DFT results

| Crystal | Symmetry | System | Functional | Density of states within about 0.4 eV of the Fermi energy [states/eV per atom] |
|---|---|---|---|---|
| tetragonal Al₃MoSc₄ | I4/mmm | neutral Al-site vacancy (8-fold site), supercell of 32 atoms | LDA | 0.735 |